First-principles data

tetragonal thallium indium diselenide (I4/mcm), at the r2SCAN+rVV10 geometry by G0W0 and the Wannier-Mott model, for the lowest exciton, which may be dark or indirect (remark: with the binding by the Wannier–Mott model) -> computed Eg^opt 1.51 eV [experimental value: band gap 1.2 eV (indirect)]
yttrium orthoaluminate perovskite by r2SCAN -> computed minimum direct energy gap 6.27 eV